Calculated properties

β-gallium sesquioxide, substitutional carbon on the oxygen site, most stable geometry for each charge state by HSE06 (remark: not checked against measurements) => min eig(P$_{ij}$), elastic dipole tensor, q = +4, E$_F$ − E$_{VBM}$ = 0 (positive for expansion) 5.2 eV, middle eigenvalue of the elastic dipole tensor, charge state +4, E$_F$ at the valence band maximum (positive for lattice expansion) 11.9 eV, largest elastic dipole eigenvalue at charge +4, Fermi energy at the valence-band maximum (positive if the lattice expands) 18.8 eV
gaseous MoCl2I⁺, triplet, cation of: dichloroiodomolybdenum by B2GP-PLYP-D3(BJ)//ωB97X-D3(BJ) (remark: the singlet is spin-contaminated, so the true gap is probably about twice this) => E$_{el}$(S = 0) − E$_{el}$(S = 1) 0.25 eV
N vacancy near the interface of Si$_3$N$_4$ on the polar faces of GaN, 1.4 Å deep in a-Si$_3$N$_4$ on N-face GaN (000$\bar{1}$), interface 2, 3 Si neighbours by HSE06 (remark: one site in one model; not converged with the cell's size; this method missed its lab check; includes rebonding) => total mass-weighted displacement, +1/-1 11.5 amu^½ Å
low-density non-crystalline InGaZnO$_4$ (mass density 5.53 g/cm³), In atom (neighbours O at 2.05, 2.30, 2.33 and 2.35 Å; nearest metal In at 3.22 Å; 2.09 Å from the defect) with the most spin in its sphere at an O vacancy (charge +1; the missing O was bonded to 3 In; nearest metals In at 2.1 Å, In at 2.3 Å, In at 2.4 Å, Ga at 3.6 Å and Zn at 3.7 Å) by r²SCAN (remark: not checked against measurements; a learned potential made the glass; this method's Ga and In couplings were 30 to 70% too small in two measured radicals; the isotropic part lacks core polarization; this form is never the stable one in HSE06) => ¹¹⁵In isotropic hyperfine coupling constant 5000 MHz, smallest-magnitude principal value of the ¹¹⁵In hyperfine tensor 4939 MHz, ¹¹⁵In hyperfine interaction along the principal axis of second-strongest coupling 4943 MHz, A$_{max}$(¹¹⁵In) (hyperfine principal value of largest magnitude) 5117 MHz
gas-phase dissociative ionization e⁻ + SiCl(OMe)2 → SiCl(OMe) + OCH3⁺ (rearranged) + 2 e⁻ by CCSD(T)//ωB97X-D3(BJ) (remark: not checked against measurements) => thermodynamic threshold (T = 0 K) 10.02 eV
decomposition of CH$_3$CH* to CH$_3$C* and H* on the Sc/Si-terminated (010) surface of ScSi indexed with c < a < b by harmonic transition-state theory on rev-vdW-DF2 (remark: this method missed its lab check on barriers) => base-10 logarithm of the forward reaction rate constant in s⁻¹ at 200 °C 5.1, base-10 logarithm of the forward reaction rate constant in s⁻¹ at 300 °C 6.4, base-10 logarithm of the forward reaction rate constant in s⁻¹ at 400 °C 7.3, log10 of the reverse rate constant in s⁻¹ at 300 °C, per site at unit coverages 3.7
(0001) Al$_{0.25}$Ga$_{0.75}$N capped with Al$_2$O$_3$, Al atom (bonded to 3 O at 1.69 to 1.72 Å; 2.1 Å from the defect's centre; 4.6 Å into the amorphous Al2O3 from the interface at the Ga face (0001) of Al0.25Ga0.75N) at an O vacancy (charge +2; 4.8 Å into the amorphous Al2O3 from the interface at the Ga face (0001) of Al0.25Ga0.75N) in a stack by HSE06 (remark: one small model of the interface; the glass has partly ordered; includes a wider rearrangement of the stack) => ground-state intrinsic atomic orbital (IAO) charge on the aluminum atom 1.46 e
clean Ge(100)-p(2×2) surface with asymmetric dimers, C atom (in CH3AlCl; bonded to 3 H and Al) of reacted AlMe2Cl (split into CH3AlCl (on Ge) and CH3 (on Ge)), adsorption density 0.78 nm⁻² by r2SCAN on r2SCAN+rVV10 geometries (remark: other products may be lower) => Q$_{Bader}$ of C (ground state) -0.69 e, final-state partial charge on C from Bader analysis, including the charge of the core hole -1.37 e, adsorbate Bader electron gain in the core-hole state (overstates charge transfer) 0.23